First-principles data

MgVO3 [R-3], ferromagnetic configuration
functional: HISS
net magnetic moment: 0.20 μB per atom

GaB4N2P3 [R3m]
functional: r²SCAN+rVV10
density of states within about 0.2 eV of the Fermi level: 0.124 states/eV per atom

Be2Zn3S5 [R3m], under 5 GPa pressure
functional: PBEsol
hole mass (harmonic mean over directions): 0.492 m_e

Li3Ag2Cu [Amm2], -3% biaxial strain in (001), no Poisson relaxation
functional: MACE-MPA-0 (machine-learned potential)
energy relative to the unstrained cell: 9.226 meV/atom
mean in-plane stress, positive in tension: -3.400 GPa